Computed values

DD-RSH-CAM predicts that a substitutional manganese impurity at the cerium site in ceria (CeO$_2$) in Fm$\bar{3}$m has a nearest-neighbor Mn-O distance (charge state +2) of 1.73 Å, a Mn dopant offset from the lattice site at q = +2 of 0.62 Å, a nearest-neighbor Mn-O distance (charge state 0) of 1.90 Å, a Mn dopant offset from the lattice site at q = 0 of 0.78 Å, a nearest-neighbor Mn-O distance (charge state -1) of 1.89 Å and a Mn dopant offset from the lattice site at q = -1 of 0.92 Å.